First-principles data

Q: What does r2SCAN meta-GGA give for an O vacancy with added H and F near the interface of amorphous SiO₂ on amorphous InGaZnO₄ (d_int = 5.6 Å (in a-SiO₂, from interface #1)) (remark: one site in one model; not checked against measurements)?
A: The E_pass (H₂ and F₂ molecular references, < 0 if exothermic) at EF = E_midgap of amorphous InGaZnO₄ is -5.02 eV and the passivation reaction energy (negative if exothermic) from HF (Fermi level at mid-gap of amorphous InGaZnO4) is -2.20 eV.

Task: estimate the HSE06 hybrid DFT result for an O vacancy with added H and F near the interface of amorphous Al₂O₃ on amorphous InGaZnO₄ (d_int = 0.4 Å (in a-Al₂O₃, from interface #2)) (remark: one site in one model; includes a wider rearrangement of the stack; an unsure charge correction; a lower structure may be missing; not checked against measurements).
Answer: E_pass (H₂ and F₂ molecular references, < 0 if exothermic) at EF = E_midgap of amorphous InGaZnO₄ -4.86 eV and passivation reaction energy (negative if exothermic) from HF (Fermi level at mid-gap of amorphous InGaZnO4) -1.95 eV